Q: What does r2SCAN meta-GGA give for In3Al2GaP5Bi (space group Cm)?
A: The atomic volume is 24.7 A^3/atom.

Task: estimate the DFT (PBEsol) result for LaTi2Si2N (space group I4/mmm).
Answer: atomic volume 17.0 A^3/atom

Q: What does r2SCAN meta-GGA give for SnCdCuAgS4 (space group I-4)?
A: The atomic volume is 22.8 A^3/atom.

Q: What does r2SCAN meta-GGA give for Mg5S4Se (space group C2/m)?
A: The atomic volume is 18.2 A^3/atom.

Q: What does r2SCAN+D3(BJ)-ATM give for InSc2LuN (space group P4/mmm)?
A: The atomic volume is 18.4 A^3/atom.

Q: What does HSE06 hybrid DFT give for CuNiRhHf (space group Pmmm) (biaxial ε∥ = +0.8%, (001) plane)?
A: The atomic volume is 14.0 A^3/atom.

Task: estimate the DFT (PBEsol) result for SrAu2GeSn (space group Imm2).
Answer: atomic volume 22.5 A^3/atom

Task: estimate the DFT (PBEsol) result for Sn2F3Br (space group Cmcm).
Answer: atomic volume 20.9 A^3/atom